Simulation summary

r2SCAN+SOC gives the (11-20) surface of Y2InP (space group R-3m) (5.8 Å film) an E_surf of 1.23 J m⁻².

hybrid DFT (HSE06) predicts that Si2CGe(100) (space group C2) (d_slab = 6.9 Å) (remark: doubtful: it includes the strain energy of another functional's geometry) has an E_surf of 1.24 J m⁻².

hybrid DFT (HSE06) gives half-Heusler LiZnAs(110) (d_slab = 8.3 Å) an E_surf of 0.54 J m⁻².

PET-OMat-S (machine-learned potential) gives the (100) surface of MgTmSn (space group I4/mmm) (4.4 Å film) an E_surf of 1.00 J m⁻².

HSE12s predicts that the (10-11) surface of SrMg2P2O8 (space group P-3) (11.8 Å film) (remark: doubtful: it includes the strain energy of another functional's geometry) has an E_surf of 0.52 J m⁻².

r2SCAN+D3(BJ)-ATM predicts that the (010) surface of Sc6Sb5Se (space group C2/m) (12.2 Å film) has an E_surf of 1.27 J m⁻².

DFT (r2SCAN) predicts that NbN(110) (space group I4_1md) (d_slab = 4.1 Å) has an E_surf of 2.84 J m⁻².

PBEsol+SOC gives Mn2As2O7(110) (space group C2/m) (d_slab = 10.4 Å) (remark: not the ground state; doubtful: it includes the strain energy of another functional's geometry) an E_surf of 0.43 J m⁻².